BiSe in P2$_{1}$/c was studied in PET-OMAD-S (machine-learned potential) (remark: doubtful: it includes the strain energy of another functional's geometry), where its structural energy difference relative to the P$\bar{3}$m1 form equals 132.7 meV atom⁻¹.

Within LDA (VWN), γ-CuI in F-43m (remark: doubtful: it includes the strain energy of another functional's geometry) is found to have a structural energy difference relative to the P$\bar{3}$m1 form of 4.44 meV atom⁻¹.

ordered Si$_{0.5}$Sn$_{0.5}$ in P6$_{3}$mc was studied in GFN1-xTB (tight binding), where its structural energy difference relative to the P$\bar{3}$m1 form equals 145.0 meV atom⁻¹.

ordered CdSe$_{0.5}$Te$_{0.5}$ in P$\bar{4}$m2 was studied in PBE+D3(BJ) (remark: doubtful: it includes the strain energy of another functional's geometry), where its structural energy difference relative to the P$\bar{3}$m1 form equals -70.72 meV atom⁻¹.

Within EAM (force field), TiTa in R$\bar{3}$m is found to have a structural energy difference relative to the P$\bar{3}$m1 form of 44.97 meV atom⁻¹.

La$_{2}$O$_{3}$ in P6/mmm (initial structure: P$\bar{6}$2m) was studied in DFT-PBEsol, where its structural energy difference relative to the P$\bar{3}$m1 form equals 248.7 meV atom⁻¹.

Within DFT-PBE, SbTe in P6$_{3}$/mmc (initial structure: NiAs type) (remark: doubtful: it includes the strain energy of another functional's geometry) is found to have a structural energy difference relative to the P$\bar{3}$m1 form of 205.2 meV atom⁻¹.